First-principles data

| Compound | Symmetry | System | Functional | Result |
|---|---|---|---|---|
| LaYTa2O8 | C2 | - | PBEsol | calculated density 7.760 g/cm3; mean distance to the closest neighbouring atom 1.978 angstrom; cell parameter a 7.048 angstrom; unit-cell parameter b 11.12 angstrom; lattice parameter c 5.085 angstrom; cell angle beta (conventional cell) 129.6 ° |
| beta-MgCl2 | P-3m1 | sheet, 4 layers | rev-vdW-DF2 | electron band mass 0.36 m_0 |
| HfTi2SiO8 | Pm | - | revPBE | electron band mass 1.09 m_0 |
| MoReS4 | Pmma | - | PBE+D3(BJ) | cell parameter a 12.06 angstrom; unit-cell parameter b 3.110 angstrom; lattice parameter c 5.444 angstrom; calculated density 6.673 g/cm3; mean distance to the closest neighbouring atom 2.388 angstrom; average layer spacing d_avg 6.031 angstrom |
| ScIn2AlN4 | Cmmm | - | PBE | electron band mass 0.13 m_0 |
| Pd2GeSi | Pmn2_1 | (100)-oriented surface, slab thickness = 3.5 Å | PET-OMAD-S (machine-learned potential) | surface energy σ 1.29 J/m2 |
| palladium thiophosphate | P-3m1 | sheet, 3 monolayers | LDA | calculated direct band gap 1.594 eV |
| GeSb2Se4 | R3m | - | r²SCAN+rVV10 | electron band mass 0.18 m_0 |